Computed values

Formula & Symmetry & System & Method & Remark & Result \\
\hline
CaTa4O11 & P6322 & Zr on Ta's site & r²SCAN, against HSE06's band edges & - & defect donor level below the conduction band edge 3.79 eV; min(ET − EV, EC − ET) for the deepest defect level 1.32 eV; acceptor charge transition level referenced to the VBM 1.32 eV \\
BaSn3O4 & #190 & H_i center & r²SCAN, against HSE06's band edges & - & defect donor level below the conduction band edge 0.85 eV; min(ET − EV, EC − ET) for the deepest defect level 0.85 eV; acceptor charge transition level referenced to the VBM 1.72 eV; ΔE_form(H_i, q = +1) at the VBM 0.07 eV \\
Cu2HgSiTe3S & #8 & Cu_i center & a hydrogen-like model (on r²SCAN+rVV10's band mass) & a hydrogen-like estimate & defect donor level below the conduction band edge 0.01 eV; min(ET − EV, EC − ET) for the deepest defect level 0.01 eV \\
TlAgPbAs2S5 & #2 & Ni_As center & r²SCAN+rVV10, against HSE06's band edges & - & defect donor level below the conduction band edge 1.71 eV; acceptor charge transition level referenced to the VBM 0.75 eV; min(ET − EV, EC − ET) for the deepest defect level 0.75 eV \\
Ag3Hg2In3Te8 & #81 & C_i center & r²SCAN+rVV10, against HSE06's band edges & - & defect donor level below the conduction band edge 0.46 eV; min(ET − EV, EC − ET) for the deepest defect level 0.23 eV \\
Y2ScN3 & #164 & Li_i center & a hydrogen-like model (on r²SCAN's band mass) & a hydrogen-like estimate & defect donor level below the conduction band edge 0.00 eV; min(ET − EV, EC − ET) for the deepest defect level 0.00 eV \\
BaAlBO4 & #8 & Ni_Al center & r²SCAN, against HSE06's band edges & - & defect donor level below the conduction band edge 5.19 eV \\
TiV2O7 & #205 & Co_Ti center & r²SCAN, against HSE06's band edges & - & defect donor level below the conduction band edge 2.44 eV; acceptor charge transition level referenced to the VBM 1.32 eV; min(ET − EV, EC − ET) for the deepest defect level 1.32 eV; peak emission energy Eem of the defect 1.67 eV; classical carrier capture barrier ΔEb 1.59 eV \\
beta-Bi2Ti4O11 & - & Rh_Ti center & r²SCAN, against HSE06's band edges & - & defect donor level below the conduction band edge 2.26 eV; acceptor charge transition level referenced to the VBM 1.51 eV; min(ET − EV, EC − ET) for the deepest defect level 1.51 eV \\
Ag2CdSnSeS3 & #8 & Pt_Ag center & r²SCAN+rVV10, against HSE06's band edges & - & defect donor level below the conduction band edge 0.54 eV; acceptor charge transition level referenced to the VBM 1.07 eV; min(ET − EV, EC − ET) for the deepest defect level 0.54 eV; peak emission energy Eem of the defect 0.36 eV; classical carrier capture barrier ΔEb 0.15 eV \\
Cu2ZnSiTe3S & #8 & Sb_Si center & r²SCAN, against HSE06's band edges & - & defect donor level below the conduction band edge 0.73 eV; acceptor charge transition level referenced to the VBM 0.68 eV; min(ET − EV, EC − ET) for the deepest defect level 0.43 eV; peak emission energy Eem of the defect 0.43 eV; classical carrier capture barrier ΔEb 0.18 eV \\
baddeleyite-type HfO2 & - & C_i center & r²SCAN, against HSE06's band edges & - & defect donor level below the conduction band edge 2.16 eV; min(ET − EV, EC − ET) for the deepest defect level 2.39 eV \\